* Al₂H₃P₃O₉ (#176), F_O (2-fold site), substitution level 1/18: r2SCAN meta-GGA total spin moment per cell 1 μB, maximum local spin moment 0.108 μB
* MgCdZn2O4 (P3m1), N substituting for O (next to 4 Zn), 1 in 16: DFT (PBE) total spin moment per cell 0.935 μB, maximum local spin moment 0.329 μB
* ZnPS₃ (#12), neutral Zn_P, supercell size: 30 atoms: PBE+D3(BJ) total spin moment per cell 0.986 μB, maximum local spin moment 0.112 μB
* ZrTiO4 (P21), V substituting for Ti, 1 in 4: DFT (PBE) total spin moment per cell 1 μB, maximum local spin moment 0.947 μB
* Ruddlesden-Popper Ba₂ZrO₄ (#139), neutral V_Zr, supercell size: 35 atoms: DFT (PBE) total spin moment per cell 4 μB, maximum local spin moment 0.537 μB
* zinc silicon nitride (ZnSiN₂) (#156), O_N (next to 3 Si and 1 Zn), substitution level 1/18: DFT (PBE) (remark: doubtful) total spin moment per cell 0.333 μB, maximum local spin moment 0.014 μB
* alpha-silicon nitride (#159), neutral V_N (site 2 of 4), supercell size: 28 atoms: DFT (PBEsol) total spin moment per cell 1 μB, maximum local spin moment 0.108 μB
* ordered In₀.₅Ga₀.₅As (#156), neutral As_Ga, supercell size: 36 atoms: DFT (PBE) (remark: doubtful) total spin moment per cell 0.248 μB, maximum local spin moment 0.026 μB
* Pb2HfZrO6 (R3m), neutral Hf-on-Pb antisite (site 1 of 2), 30-atom cell: revPBE (remark: doubtful: the moment doesn't fit the electron count, so bands are partly filled on this k-mesh) total spin moment per cell 0.817 μB, maximum local spin moment 0.539 μB
* sodium germanate (Na₂GeO₃) (#36), Sb_Ge, substitution level 1/6: DFT-LDA total spin moment per cell 0.930 μB, maximum local spin moment 0.216 μB
* tetragonal SrTiO3 (I4/mcm), neutral Ti-on-Sr antisite, 40-atom cell: DFT (PBEsol) (remark: doubtful: the moment doesn't fit the electron count, so bands are partly filled on this k-mesh) total spin moment per cell 0.554 μB, maximum local spin moment 0.600 μB
* graphite (C) (P63/mmc), P substituting for C (site 1 of 2), 1 in 48: AM05 (remark: doubtful) total spin moment per cell 0.256 μB, maximum local spin moment 0.029 μB